{"compound": "MnIn₂SnO₆", "space_group": "R3̄, #148", "method": "HSE", "remark": "not the ground state", "density of states within about 0.4 eV of the Fermi level [states/eV per atom]": 0.002, "largest spin moment on one atom [μB]": 4.460}
{"compound": "Sc₃GeTe₂", "space_group": "C2/c, #15", "method": "HSE", "density of states within about 0.4 eV of the Fermi level [states/eV per atom]": 0.316}
{"compound": "Fe3Ge", "space_group": "Pm-3m", "system": "Re substituting for Fe, 8.33% Re", "method": "HISS", "density of states within about 0.4 eV of the Fermi level [states/eV per atom]": 0.249, "spin polarisation near the Fermi level [%]": -5.79, "net spin moment of the cell [μB]": 31.7, "largest spin moment on one atom [μB]": 3.125}
{"compound": "Ti₂Ag", "space_group": "I4/mmm, #139", "system": "Ag-site Sb (SbAg), 1 out of 9", "method": "GGA-PBEsol", "density of states within about 0.4 eV of the Fermi level [states/eV per atom]": 0.885}